WC predicts that Pb3SSeTe2Zn (Pm, no. 6) has an energy of mixing from Pb3ZnSTe3 and Pb3ZnSSe3 in the Amm2 structure of 12.36 meV/atom.